DFT results

Calculations on a neutral scandium monovacancy (site 1 of 3) in orthorhombic InScN2 in Pmm2, no. 25 (24-atom host supercell) with WC (remark: doubtful: the moment doesn't fit the electron count, so bands are partly filled on this k-mesh) yield a net magnetic moment of the simulation cell (spin only) of 2.496 μB and a maximum site-projected spin moment of 0.381 μB.
With DFT-HSE06, we obtain for lead substituting for aluminum (site 5 of 6) in monoclinic Al6GaAs7 in Cm, no. 8 (substituted fraction x = 1/18) (remark: doubtful) a net magnetic moment of the simulation cell (spin only) of 0.994 μB.
Calculations on chlorine substituting for oxygen (site 2 of 4) in orthorhombic Ti2ZrHfO8 in Cmm2, no. 35 (substituted fraction x = 1/16) with DFT-PBE yield a net magnetic moment of the simulation cell (spin only) of 0.999 μB and a maximum site-projected spin moment of 0.298 μB.
With DFT-PBE, we obtain for oxygen substituting for fluorine in perovskite NiKF3 (4.17% O doping) (remark: not the ground state; doubtful: the moment doesn't fit the electron count, so bands are partly filled on this k-mesh) a net magnetic moment of the simulation cell (spin only) of 15.36 μB and a maximum site-projected spin moment of 1.742 μB.